When Mn_{Ni} in CoNiSi₄ in P4/mmm, No. 123 (site fraction 1/4) is calculated with GGA-PBEsol, the density of electronic states g(E) within roughly 0.4 eV on either side of the Fermi level is 0.335 states/eV per atom, the electron spin polarization in an energy window around EF is -11.06 %, the cell spin magnetic moment is 0.986 μB and the maximum spin magnetic moment on a single atom is 0.884 μB.
We ran LAK on ordered Hf₀.₅Zr₀.₅ in P6̄m2, No. 187 (with -3% equibiaxial strain applied parallel to (0001)) and found that its density of electronic states g(E) within roughly 0.4 eV on either side of the Fermi level is 0.830 states/eV per atom.
When Bi_{Se} (next to 2 Hf and 1 Ta) in a sheet of HfTaSe₄ (12.5% Bi doping) is calculated with GGA-PBEsol, the density of electronic states g(E) within roughly 0.4 eV on either side of the Fermi level is 0.406 states/eV per atom.
When Bi_{Ti} (site 1 of 3) in NbTi₃O₈ in Pmm2, No. 25 (site fraction 1/6) is calculated with r²SCAN, the density of electronic states g(E) within roughly 0.4 eV on either side of the Fermi level is 0.301 states/eV per atom.
We ran GGA-PBE on ZrWS₃Se in P3m1, No. 156 (remark: doubtful: the average over energy may be far from the value at the Fermi level itself, and can even change the other way) and found that its density of electronic states g(E) within roughly 0.4 eV on either side of the Fermi level is 0.239 states/eV per atom.
When Al_{Ga} in In₃GaBr₃ in Pm3̄m, No. 221 (site fraction 1/4) is calculated with LDA, the density of electronic states g(E) within roughly 0.4 eV on either side of the Fermi level is 0.287 states/eV per atom.
We ran r²SCAN on Al₂B₄N₃P₃ in Cm, No. 8 and found that its density of electronic states g(E) within roughly 0.4 eV on either side of the Fermi level is 0.079 states/eV per atom.
We ran LDA on Mo and found that its density of electronic states g(E) within roughly 0.4 eV on either side of the Fermi level is 0.661 states/eV per atom.